Crystal  Symmetry  System  Method  Remark  Result
Pt(111)/a-HfO2/Pt(111)  -  Hf atom (bonded to 6 O at 2.04 to 2.50 Å and 1 N at 2.22 Å; bonded to the added N; 3.0 Å into the amorphous HfO2 from the electrode's outer plane) at interstitial N (0.9 Å outside the electrode's outer plane) in a stack  r2SCAN ΔSCF  atoms' shifts narrowly missed their lab check; one small model of the interface; the stack has a lower, rebuilt form; the frozen core made Hf's shifts 21% too large in test molecules  change in the same atom's Hf 4f binding energy on introducing the defect -0.29 eV
monoclinic HfO2  -  niobium–hydrogen complex (Nb_Hf–H_i), charge 0, atom: Hf with 7 O at 2.03 to 2.26 Å, 3.5 Å from the defect  r2SCAN ΔSCF  such values missed their lab check, which had only other elements; the frozen core may make Hf's shifts 10 to 20% too large  Hf 4f XPS chemical shift relative to the defect-free host -0.16 eV; initial-state Hf 4f binding-energy shift with respect to the pristine crystal -0.15 eV; final-state relaxation contribution to the Hf 4f BE shift from the perfect-lattice value -0.01 eV
hexagonal La2O3  P-3m1  fluorine–hafnium complex (FO–HfLa), charge +2, on the O site with 6 La at 2.73 Å, atom: Hf with 6 O at 2.04 to 2.20 Å, part of the defect  r2SCAN ΔSCF  such values missed their lab check, which had only other elements; the frozen core may make Hf's shifts 10 to 20% too large  ΔE_B(Hf 4f) relative to Hf_La (q = +1) 0.15 eV; initial-state Hf 4f binding-energy shift with respect to the Hf_La defect with charge +1 0.18 eV; core-hole screening contribution to the Hf 4f binding-energy shift with respect to substitutional Hf_La with charge +1 -0.03 eV
monoclinic HfO2(001) film on an amorphous SiO2 substrate  -  Hf atom (bonded to 6 O at 2.04 to 2.17 Å; 2.1 Å from the defect's centre; 1.6 Å into the monoclinic HfO2 from the interface) at an O vacancy (charge +2; 3.4 Å into the monoclinic HfO2 from the interface) in a stack  r2SCAN ΔSCF on HSE06 geometries  atoms' shifts narrowly missed their lab check; one small model of the interface; atoms move off their sites; the defect has rebonded away from its first site; the frozen core made Hf's shifts 21% too large in test molecules  E_B(Hf 4f) − mean E_B(Hf 4f, interior of defect-free monoclinic HfO2) 1.00 eV
non-crystalline HfO2 layer over a non-crystalline In3GaZn2O8 underlayer  -  Hf atom (bonded to 6 O at 1.98 to 2.28 Å; 3.0 Å from the defect's centre; 1.7 Å into the amorphous HfO2 from the interface) at N on O's site with added H (charge +6; 1.2 Å into the amorphous In3GaZn2O8 from the interface) in a stack  HSE06 ΔSCF  atoms' shifts narrowly missed their lab check; one small model of the interface; includes a wider rearrangement of the stack; atoms move off their sites; the frozen core made Hf's shifts 21% too large in test molecules  change in the same atom's Hf 4f binding energy on introducing the defect 1.51 eV
alpha-Al2O3  -  hafnium–zirconium complex (HfAl–ZrAl), charge -2, atom: Hf with 6 O at 2.08 to 2.24 Å and 1 Zr at 2.52 Å, part of the defect  r2SCAN ΔSCF  such values missed their lab check, which had only other elements; the frozen core may make Hf's shifts 10 to 20% too large  ΔE_B(Hf 4f) relative to Hf_Al (q = +1) -5.60 eV; initial-state Hf 4f binding-energy shift with respect to the Hf_Al defect with charge +1 -4.78 eV; core-hole screening contribution to the Hf 4f binding-energy shift with respect to substitutional Hf_Al with charge +1 -0.82 eV
amorphous HfO2 film on a monolayer of MoS2  -  Hf atom (bonded to 5 O at 1.95 to 2.24 Å and 1 F at 2.18 Å; bonded to the added F; 2.3 Å into the amorphous HfO2 from the interface) at an O vacancy with added F (charge +1; 1.0 Å into the amorphous HfO2 from the interface) in a stack  HSE06 ΔSCF on HSE06+D3(BJ) geometries  atoms' shifts narrowly missed their lab check; one small model of the interface; the frozen core made Hf's shifts 21% too large in test molecules  Hf 4f binding energy shift relative to the average inside the defect-free amorphous HfO2 -0.19 eV
monoclinic HfO2(010) between W(110) electrodes  -  Hf atom (bonded to 5 O at 2.08 to 2.17 Å and 1 W at 3.18 Å; 4.3 Å from the defect's centre; 3.0 Å into the monoclinic HfO2(010) from the electrode's outer plane) at C on O's site (1.4 Å outside the electrode's outer plane) in a stack  r2SCAN ΔSCF  atoms' shifts narrowly missed their lab check; one small model of the interface; atoms move off their sites; without the defect, a final state screened by an electron from the metal, up to 1 eV under the poorly screened one; a final state screened by an electron from the metal, up to 1 eV under the poorly screened one; the frozen core made Hf's shifts 21% too large in test molecules  change in the same atom's Hf 4f binding energy on introducing the defect -0.10 eV
metal–insulator–metal stack of o-Hf0.5Zr0.5O2 and two W(001) contacts, enriched in oxygen by 6.0 atoms per nm²  -  Hf atom (bonded to 6 O at 2.02 to 2.71 Å and 1 N at 2.14 Å; bonded to the added N; 3.0 Å into the orthorhombic Hf0.5Zr0.5O2 from the electrode's outer plane that the polarization points away from) at N on O's site (1.3 Å outside the electrode's outer plane that the polarization points away from) in a stack  r2SCAN ΔSCF  atoms' shifts narrowly missed their lab check; one small model of the interface; the stack has a lower, rebuilt form; the shift's zero is unsure by a few tenths of an eV; the frozen core made Hf's shifts 21% too large in test molecules  chemical shift of the Hf 4f line relative to its mean in defect-free orthorhombic Hf0.5Zr0.5O2 3 to 5.5 Å from the metal -0.46 eV